compound; symmetry; system; method; remark; result
InGaZnO4; P2/m, #10; Ga_Zn–O_i complex, Ga and Zn ordered in rows, charge 0, spin 1/2, about C1 symmetry, nucleus: O with 2 Ga at 1.81 to 1.88 Å, part of the defect and with the most spin; PBEsol on HSE06 geometries; this charge is never the stable one; "a_iso(¹⁷O) -38.8 MHz; uniaxial hyperfine constant b of the oxygen-17 nucleus (A∥ = a + 2b) -77.8 MHz; spin density integrated over the atom's Voronoi cell 0.479 electrons"
α-quartz SiO2; -; F_i–F_i complex, charge -1, spin 1/2, about C1 symmetry, nucleus: O with 2 Si at 1.66 to 1.85 Å, with the most spin; hybrid DFT (HSE06); "this charge is never the stable one; HSE06, which gave the structure, may spread the hole too far"; "a_iso(¹⁷O) -55.1 MHz; uniaxial hyperfine constant b of the oxygen-17 nucleus (A∥ = a + 2b) -92.0 MHz; spin density integrated over the atom's Voronoi cell 0.575 electrons; atomic s spin population ρs (PAW sphere) 0.011 electrons; local p-channel spin population (PAW-sphere projection) 0.480 electrons"
zincite (ZnO); -; point defect Ag_Zn, charge +1, spin 1, about Cs symmetry, nucleus: O with 3 Zn at 2.02 Å and 1 Ag at 2.13 Å, 2.13 Å from the atom with the most spin, mean of 2 alike; PBEsol on HSE06 geometries; -; "a_iso(¹⁷O) -13.9 MHz; uniaxial hyperfine constant b of the oxygen-17 nucleus (A∥ = a + 2b) -16.5 MHz; ¹⁷O quadrupole coupling constant -3.19 MHz; spin density integrated over the atom's Voronoi cell 0.245 electrons"
ordered Hf0.5Zr0.5O2; Pc, #7; V_O–V_Zr complex, polar orthorhombic phase, Hf and Zr in alternate (001) planes, charge -1, spin 1/2, on the O site with 1 Hf and 2 Zr at a mean 2.11 Å, about C1 symmetry, nucleus: O with 2 Zr at 2.07 to 2.15 Å, 1 Hf at 2.19 Å and 1 O at 2.21 Å, 2.21 Å from the atom with the most spin; r2SCAN on HSE06 geometries; "this charge is never the stable one; in a test radical the isotropic part was over 25% off the all-electron value"; "a_iso(¹⁷O) -64.7 MHz; uniaxial hyperfine constant b of the oxygen-17 nucleus (A∥ = a + 2b) -46.7 MHz"
monoclinic HfO2; -; point defect Mo_Hf, charge +1, spin 1/2, about C1 symmetry, nucleus: O with 1 Mo at 2.09 Å and 3 Hf at 2.19 to 2.30 Å, 2.09 Å from the atom with the most spin; PBEsol on HSE06 geometries; -; "a_iso(¹⁷O) 1.02 MHz; uniaxial hyperfine constant b of the oxygen-17 nucleus (A∥ = a + 2b) -5.69 MHz; ¹⁷O quadrupole coupling constant -2.66 MHz; spin density integrated over the atom's Voronoi cell 0.038 electrons"
HfSiO4; I41/amd, #141; point defect Al_Si, charge +1, spin 1, about C2 symmetry, nucleus: O with 1 Si at 1.63 Å and 2 Hf at 2.13 to 2.27 Å, 2.77 Å from the atom with the most spin, mean of 2 alike; PBEsol on HSE06 geometries; "a lower, rearranged state exists; not a gapped ground state in this method"; "a_iso(¹⁷O) -1.15 MHz; uniaxial hyperfine constant b of the oxygen-17 nucleus (A∥ = a + 2b) -3.17 MHz; ¹⁷O quadrupole coupling constant -2.30 MHz; spin density integrated over the atom's Voronoi cell 0.040 electrons"
β-Ga2O3; C2/m; Cu on Ga's site, charge -1, spin 1/2, on the Ga site with 6 O at a mean 2.00 Å, about C1 symmetry, nucleus: O with 3 Ga at 1.85 to 2.07 Å and 1 Cu at 1.99 Å, 1.99 Å from the atom with the most spin; r2SCAN on HSE06 geometries; in a test radical the isotropic part was over 25% off the all-electron value; "a_iso(¹⁷O) -47.5 MHz; uniaxial hyperfine constant b of the oxygen-17 nucleus (A∥ = a + 2b) -14.8 MHz"
α-Al2O3; R-3c, #167; point defect Cu_Al, charge +1, spin 1/2, about C1 symmetry, nucleus: O with 1 Cu at 1.89 Å and 3 Al at 1.90 to 2.03 Å, 1.89 Å from the atom with the most spin; r2SCAN on HSE06 geometries; in a test radical the isotropic part was over 25% off the all-electron value; "a_iso(¹⁷O) -2.72 MHz; uniaxial hyperfine constant b of the oxygen-17 nucleus (A∥ = a + 2b) 3.80 MHz"
bixbyite In2O3; Ia-3, #206; point defect Na_In, charge -1, spin 1/2, on the In site with 6 O at a mean 2.18 Å, about C1 symmetry, nucleus: O with 4 In at 2.17 to 2.24 Å, 2.68 Å from the atom with the most spin; PBEsol on HSE06 geometries; this charge is never the stable one; "a_iso(¹⁷O) -0.59 MHz; uniaxial hyperfine constant b of the oxygen-17 nucleus (A∥ = a + 2b) -13.2 MHz; ¹⁷O quadrupole coupling constant -1.75 MHz; spin density integrated over the atom's Voronoi cell 0.081 electrons"
anatase (TiO2); -; N_O–H_i complex, charge +1, spin 1/2, about Cs symmetry, nucleus: O with 3 Ti at 1.93 to 1.98 Å, 3.09 Å from the atom with the most spin; hybrid DFT (HSE06); this charge is never the stable one; "a_iso(¹⁷O) -1.67 MHz; uniaxial hyperfine constant b of the oxygen-17 nucleus (A∥ = a + 2b) -1.41 MHz; ¹⁷O quadrupole coupling constant 1.14 MHz; quadrupole asymmetry parameter 0.88; spin density integrated over the atom's Voronoi cell 0.007 electrons; local p-channel spin population (PAW-sphere projection) 0.006 electrons"
Si2N2O; Cmc21, #36; point defect C_N, charge 0, spin 1/2, about C1 symmetry, nucleus: O with 2 Si at 1.62 Å, 2.76 Å from the atom with the most spin; DD-PBE0 on HSE06 geometries; -; "a_iso(¹⁷O) -19.2 MHz; uniaxial hyperfine constant b of the oxygen-17 nucleus (A∥ = a + 2b) -3.06 MHz; ¹⁷O quadrupole coupling constant -5.21 MHz; spin density integrated over the atom's Voronoi cell 0.021 electrons"
tetragonal SrTiO3; I4/mcm, #140; point defect V_Ti, charge -1, spin 1/2, about C1 symmetry, nucleus: O with 1 O at 1.32 Å, 1 Ti at 2.39 Å and 4 Sr at 2.74 to 2.84 Å, 1.32 Å from the atom with the most spin; r2SCAN on HSE06 geometries; "this charge is never the stable one; the state is in doubt; some of the distortion may be the host's own; in a test radical the isotropic part was over 25% off the all-electron value"; "a_iso(¹⁷O) -61.1 MHz; uniaxial hyperfine constant b of the oxygen-17 nucleus (A∥ = a + 2b) -74.4 MHz"